DFT results

Q: What does r²SCAN give for Ca2Ag2Si in C2/c?
A: The average Bader volume of Ca is 14.7 Å³, the average Bader volume of Ag is 26.3 Å³ and the average Bader volume of Si is 29.9 Å³.

Task: estimate the r²SCAN result for YRuRhP2 in I-4m2.
Answer: mean net atomic charge of Y from Bader analysis 1.75 e, mean net atomic charge of Ru from Bader analysis -0.26 e, mean net atomic charge of Rh from Bader analysis -0.42 e and mean net atomic charge of P from Bader analysis -0.53 e

Q: What does r2SCAN shifted to the HSE06 gap give for AgCuPu2O8 in P-1?
A: The static index of refraction (electronic only) is 2.87, the optical dielectric constant is 8.26, the RI at 589 nm is 3.91, the birefringence Δn at long wavelengths is 0.471, the birefringence at 589 nm is 2.458 and the E_onset (direct absorption, α = 1/μm) is 1.84 eV.

Q: What does r²SCAN give for MgIrGa3 in P21/m?
A: The number of 5d electrons per iridium atom in filled states is 8.2, the iridium 5d band centre (filled states only, Fermi level at zero) is -3.13 eV, the number of 4s electrons per gallium atom in filled states is 1.1, the gallium 4s band centre (filled states only, Fermi level at zero) is -6.63 eV, the number of 4p electrons per gallium atom in filled states is 2.2 and the gallium 4p band centre (filled states only, Fermi level at zero) is -4.03 eV.

Q: What does r²SCAN give for KErMo2O8 in Pbcn?
A: The number of 3p electrons per potassium atom in filled states is 6.0, the K 3p-band center vs. VBM (occupied states) is -10.85 eV, the number of 5d electrons per erbium atom in filled states is 1.1, the Er 5d-band center vs. VBM (occupied states) is -3.01 eV, the number of 4d electrons per molybdenum atom in filled states is 3.4 and the Mo 4d-band center vs. VBM (occupied states) is -3.81 eV.

Task: estimate the r2SCAN+rVV10 result for Ca2HfZrSb4 in P2/m.
Answer: dNN(Hf–Sb) 2.92 Å, dNN(Zr–Sb) 2.94 Å and dNN(Ca–Sb) 3.13 Å

Task: estimate the r2SCAN shifted to the HSE06 gap result for TlGeRuO6 in P312.
Answer: static index of refraction (electronic only) 2.56, optical dielectric constant 6.55, RI at 589 nm 2.94, birefringence Δn at long wavelengths 0.199, birefringence at 589 nm 0.370 and E_onset (direct absorption, α = 1/μm) 2.30 eV

Q: What does r²SCAN give for Re7B3 in P63mc?
A: The average Bader volume of Re is 13.9 Å³ and the average Bader volume of B is 7.4 Å³.

Task: estimate the r²SCAN result for Hf5TaN6 in C2/m.
Answer: D(EF) with spin-orbit interaction 0.31 per eV per atom and cohesive energy with SOC 7.26 eV/atom

Q: What does r²SCAN give for K2LiInP2 in Cmce?
A: The number of 3p electrons per potassium atom in filled states is 6.0, the K 3p-band center vs. VBM (occupied states) is -14.52 eV, the number of 5s electrons per indium atom in filled states is 1.0, the In 5s-band center vs. VBM (occupied states) is -5.87 eV, the number of 5p electrons per indium atom in filled states is 1.9 and the number of 3p electrons per phosphorus atom in filled states is 4.4.

Q: What does r²SCAN give for CoIrTe6 in R-3?
A: The volume-specific absorption cross-section σ_abs/V of a small sphere in H₂O (400–700 nm) is 11 μm²/μm³ and the volume-specific absorption cross-section σ_abs/V of a small sphere in H₂O (700–1350 nm) is 4.0 μm²/μm³.

Task: estimate the r²SCAN result for BaCaMgF6 in P-31c.
Answer: calculated energy gap 7.53 eV